With DFT-HSE06, we obtain for Ta₂MoNi [P4/mmm] a c13 of 137.0 GPa, a c33 of 383.2 GPa, a c44 of 50.30 GPa, a Poisson's ratio (Voigt–Reuss–Hill average) of 0.362, a longitudinal acoustic velocity (polycrystalline average) of 4.819 km/s and a transverse acoustic velocity vT in polycrystalline form of 2.243 km/s.

Calculations on KSnS₃ [P1̄] with DFT-PBEsol yield a directionally averaged hole effective mass (harmonic mean) of 1.617 m_e, a VRH shear modulus G of 8.37 GPa, a modulus of elasticity (Hill average) of 21.69 GPa, a Poisson's ratio (Voigt–Reuss–Hill average) of 0.296 and a longitudinal acoustic velocity (polycrystalline average) of 3.051 km/s.

With DFT-PBEsol, we obtain for BaFeRhP₂ [I4̄m2] ([001] axis strained uniaxially by +1%) a cell volume per atom of 18.4 Å^3/atom.

Calculations on Sc₂Ru₃Sn [Cmmm] with DFT-PBEsol yield a B0 of 175 GPa.